[r2SCAN+rVV10] (101) surface of α-cristobalite SiO2 with a single-silanol density of 4.9 nm⁻², etch step (*NH)SiF2(CH3) + HF(g) + H2O(g) → *NH2 + H2O(g) + SiF3(CH3)(g) (HF breaking the last Si-N back bond, with H2O as the proton's relay), cell area 1.63 nm² (remark: not checked against measurements): E_coads (both molecules before reaction, negative when bound) = -1.42 eV, overall reaction energy (isolated reactants to isolated products) = -0.53 eV, overall reaction energy at the best site identified (reactants and products both separated) = -0.64 eV, energy change on forming the adsorbed products from the separated reactants = -1.39 eV, desorption energy E_des of both gas-phase products = 0.86 eV
[r2SCAN+rVV10] β-Si3N4(0001) with surface densities of 6.0 NH2/nm² and 6.0 NH/nm², etch step (*N)2(*NH)Si(NH2) + HF(g) + H2O(g) → (*N)(*NH)SiF(NH2) + *NH + H2O(g) (HF breaking the Si-N back bond (to *N), with H2O as the proton's relay), 1.50 nm² supercell (remark: not checked against measurements): E_coads of both molecules before reaction (negative if bound) = -1.50 eV, overall reaction energy, separated reactants to separated products = 0.56 eV, ΔE (separated reactants → separated products, best site) = -0.41 eV, energy of the adsorbed product state with respect to the separated reactants = -0.01 eV